DFT results

Compound  Symmetry  System  Theory  Remark  Relative energy vs. the P-6m2 ordering with 33% heteroatomic pairs [meV per atom]
Al2SeS  P3m1  P3m1 order with 33% unlike pairs  PET-MAD-S 1.6+D3(BJ) (machine-learned potential)  -  0.398
Ga2SeS  P-6m2, No. 187  P-6m2 configuration, 0% heteroatomic pairs  optB88-vdW  doubtful: it includes the strain energy of another functional's geometry  -0.268